DFT results

Formula & Symmetry & System & Theory & Enthalpy of formation [eV atom⁻¹] \\
\hline
Al1 Hf3 Sn1 Zr3 & R-3 & 2/2 superlattice & PET-OMat-S (machine-learned potential) & -0.24 \\